Computed values

PBEsol predicts that Cr2NbMoN4 (space group P3m1) has an enthalpy of formation of -0.75 eV/atom.

MACE-MPA-0 (machine-learned potential) predicts that tetragonal Al2Ni3Zn (space group P4/mmm, #123) has an enthalpy of formation of -0.53 eV/atom.

PBEsol gives monoclinic AlN3ScY (space group Cm, #8) an enthalpy of formation of -1.56 eV/atom.

r²SCAN+SOC gives tetragonal Hf2MoSi2 (space group P4/mbm, #127) an enthalpy of formation of -0.82 eV/atom.